Computed values

elementary step Ti(C6H6)(NH3)* → Ti(NH3)* + C6H6* on TiN(100) with mixed N/Ti termination / harmonic transition-state theory on RPBE//rev-vdW-DF2 / log10 of the forward rate constant in s⁻¹ at 200 °C -0.7 / log10 of the forward rate constant in s⁻¹ at 300 °C 2.0 / log10 of the forward rate constant in s⁻¹ at 400 °C 3.9 / 300 °C reverse rate constant per site at unit coverages, log10(k/s⁻¹) 11.8
HN(CH3)2* ⟶ N(CH3)2* + H* at the Si-terminated (011) facet of RhSi (MnP structure type, lattice constants b < a < c) / harmonic transition-state theory on r2SCAN+rVV10//rev-vdW-DF2 (remark: the same calculation in rev-vdW-DF2 missed its lab check on barriers) / log10 of the forward rate constant in s⁻¹ at 200 °C 5.2 / log10 of the forward rate constant in s⁻¹ at 300 °C 6.6 / log10 of the forward rate constant in s⁻¹ at 400 °C 7.6 / 300 °C reverse rate constant per site at unit coverages, log10(k/s⁻¹) 6.7 / log10 of the fraction of gas-phase collisions with the surface that lead to reaction at 300 °C 0.0
CH2CHCHCH2* → CH2CHCHCH* + H* on the Al-terminated θ-CuAl2(001) surface / harmonic transition-state theory on r2SCAN+rVV10//rev-vdW-DF2 (remark: the same calculation in rev-vdW-DF2 missed its lab check on barriers) / log10 of the forward rate constant in s⁻¹ at 200 °C -3.4 / log10 of the forward rate constant in s⁻¹ at 300 °C -0.5 / log10 of the forward rate constant in s⁻¹ at 400 °C 1.6 / 300 °C reverse rate constant per site at unit coverages, log10(k/s⁻¹) 2.4 / log10 of the fraction of gas-phase collisions with the surface that lead to reaction at 300 °C -2.1
dissociation of adsorbed CH3NH2 into adsorbed CH2NH2 and H on Rh(111) / harmonic transition-state theory on r2SCAN+rVV10//rev-vdW-DF2 (remark: the same calculation in rev-vdW-DF2 missed its lab check on barriers; the slab's lower magnetic state isn't used) / log10 of the forward rate constant in s⁻¹ at 200 °C 6.1 / log10 of the forward rate constant in s⁻¹ at 300 °C 7.2 / log10 of the forward rate constant in s⁻¹ at 400 °C 7.9 / 300 °C reverse rate constant per site at unit coverages, log10(k/s⁻¹) 5.3 / log10 of the fraction of gas-phase collisions with the surface that lead to reaction at 300 °C 0.0